Task: estimate the r2SCAN result for MoTa₅W₄ in P4/mmm, #123.
Answer: K0 254 GPa

Task: estimate the HSE06 result for CrRh6Sn in P4/mmm.
Answer: calculated band-gap energy 0.00 eV

Q: What does r2SCAN give for AcAuTeO6 in P312 (on the lattice of AcCuTeO6) (remark: doubtful: a missing or small moment may come from starting with too little spin, or none)?
A: The density of states within about 0.2 eV of the Fermi energy is 0.896 states/eV per atom.

Q: What does HSE06 give for Al₄CoRu₂ in R3̄m, #166?
A: The ΔEf is -0.52 eV/atom.

Q: What does r²SCAN+D3(BJ)-ATM give for VSiC2 in P3m1 (-0.5% uniaxial strain along [11-20])?
A: The density of states within about 0.4 eV of the Fermi energy is 0.351 states/eV per atom.

Task: estimate the PBEsol result for Cs₂HfO₃ in Cmce, #64.
Answer: volume 24.0 Å³/atom

Q: What does mBEEF give for tetragonal RhTi ([100], [001] shear strain component = +1.5%)?
A: The density of states within about 0.2 eV of the Fermi energy is 1.084 states/eV per atom, the average vF is 3.713 10⁵ m/s, the strain energy is 0.435 meV/atom and the σ_shear is 0.716 GPa.

Q: What does r2SCAN give for AgAlO₂ in Pna2₁, #33 (+0.5% axial strain in the [010] direction)?
A: The largest Al–ligand distance in the first coordination shell is 1.764 angstrom and the ⟨ε⊥⟩ is -0.204 %.

Q: What does mBJ give for Mg₂O₇Ta₂ in C2/m, #12 (-0.5% axial strain in the [100] direction)?
A: The median energy of optical transitions is 10.40 eV.

Q: What does r²SCAN+rVV10 give for La₂O₇Pt₂ in Fd3̄m, #227?
A: The volume is 13.2 Å³/atom.

Q: What does LDA give for SnO2 in Pbca (remark: doubtful: it includes the strain energy of another functional's geometry)?
A: The ΔEf is -1.84 eV/atom.
Experimentally, SnO2 (P42/mnm) has a formation enthalpy of -579 kJ/mol (298 K).

Task: estimate the r2SCAN result for GeLa₄O₁₀Zr in Amm2, #38.
Answer: crystallographic density Dx 5.401 g/cm³, mean nearest-neighbour (NN) spacing 2.098 angstrom, cell length a 10.90 angstrom, unit cell dimension b 4.178 angstrom, c-axis lattice parameter 11.88 angstrom and average of the 6 shortest interatomic distances from the Ge site 1.988 angstrom

Task: estimate the HSE06 result for Cd6Ni in R-3.
Answer: volume 19.4 Å³/atom

Task: estimate the PET-OMAD-S (machine-learned potential) result for C₄Ta₃Zr in C2/m, #12 (+1.6% axial strain in the [100] direction).
Answer: strain energy 2.773 meV/atom and tension-positive uniaxial stress 4.981 GPa

Q: What does r2SCAN give for In₂Ru in P4/mmm, #123?
A: The volume is 21.1 Å³/atom.

Q: What does PET-MAD-S 1.6 (machine-learned potential) give for V₃Zn₂ in I4/mmm, #139 (+0.5% axial strain in the [110] direction)?
A: The volume is 13.3 Å³/atom.